First-principles data

* ruthenium gallium phosphide Ru2GaP (space group P4/mmm): r²SCAN unscreened free-electron (Drude) plasma energy 6.21 eV, lowest of the three principal unscreened plasma energies 5.19 eV, lowest plasmon excitation energy 22.13 eV, absorptance averaged over the solar spectrum in the opaque limit 45 %, visible light transmittance of a 10 nm film 21 %, spectral width of the indefinite-permittivity range 0.00 eV